NbTiCN (P3m1); PET-OMat-S (machine-learned potential); bulk modulus 250 GPa
Ga4InAs3Sb2 (Cm); PET-OMAD-S (machine-learned potential); bulk modulus 54 GPa
Sn4Ni3Co3Te2S2 (Cm); SevenNet-l3i5 (machine-learned potential) (remark: doubtful: it relaxed to a cell whose proportions differ from the given one's by over 8%); bulk modulus 57 GPa
WSi3C4 (P-43m); PET-OMat-S (machine-learned potential); bulk modulus 200 GPa